According to r2SCAN with spin–orbit coupling, Rb2Pd3S4 (Fddd) has a spin-orbit-induced spin splitting in the valence band of 0.00 meV, a coefficient α of the SOC-induced valence-band spin splitting of 0.00 eV Å, a magnitude of the conduction-band spin splitting of 0.00 meV and a spin-splitting coefficient αCB of 0.00 eV Å.

According to r2SCAN with spin–orbit coupling, C13H11ClN2O2 (P-1) has a spin-orbit-induced spin splitting in the valence band of 0.00 meV, a coefficient α of the SOC-induced valence-band spin splitting of 0.00 eV Å, a magnitude of the conduction-band spin splitting of 0.00 meV and a spin-splitting coefficient αCB of 0.00 eV Å.